Computed values

An In atom (with a share of the trapped electrons; neighbours O at 2.10, 2.14 and 2.41 Å; nearest metal Zn at 2.80 Å; 1.52 Å from the defect) at an O vacancy (charge 0; the missing O was bonded to 3 In and 2 Zn; nearest metals In at 1.5 Å, In at 2.3 Å, In at 2.4 Å, Zn at 2.4 Å and Zn at 2.5 Å) in amorphous In-Ga-Zn oxide (In:Ga:Zn = 4:1:1) was studied in r2SCAN (remark: a learned potential made the glass), where its excess s-electron population in the atomic sphere over that of the same atom in the absence of the defect equals 0.24. Within r2SCAN, an In atom (with a share of the trapped electrons; neighbours O at 2.11, 2.15, 2.17 and 2.32 Å; nearest metal Ga at 2.62 Å; 2.23 Å from the defect) at an O vacancy (charge 0; the missing O was bonded to 2 In and 2 Ga; nearest metals Ga at 1.0 Å, Ga at 2.2 Å, In at 2.2 Å, In at 2.8 Å and Ga at 3.2 Å) in amorphous In-Ga-O with In:Ga = 1:5 (remark: a learned potential made the glass) is found to have an excess s-electron population in the atomic sphere over that of the same atom in the absence of the defect of 0.12.